formula	system	functional	remark	result
step Ru(acac)2(CO)2* → Ru(CH3C(O)CHC(CH2)O)(acac)(CO)2* + H* on the (10-15) face of ruthenium precovered by 5.9 Si atoms per nm²	1.69 nm² cell, acac: acetylacetonate	rev-vdW-DF2	-	TS C···H distance (bond cleavage) 1.50 Å; magnitude of the imaginary vibrational wavenumber at the saddle point, slab kept rigid 668 cm^-1; Q_ads^TS (Bader, net) -1.28 e; ZPE correction to Ea,fwd -0.17 eV
reaction Ir(cod)(Cp)* + O* → Ir(cyclo[CCH2CH2CHCHCH2CH2CH])(Cp)* + OH* on Ir(211)	cod: 1,5-cyclooctadiene	rev-vdW-DF2	the barrier may be far too high, as the path may not begin at the reactant's lowest pose	TS C···H distance (bond cleavage) 1.24 Å; length of the forming H-O bond in the transition state 1.38 Å; magnitude of the imaginary vibrational wavenumber at the saddle point, slab kept rigid 913 cm^-1; Q_ads^TS (Bader, net) -0.44 e; ZPE correction to Ea,fwd -0.17 eV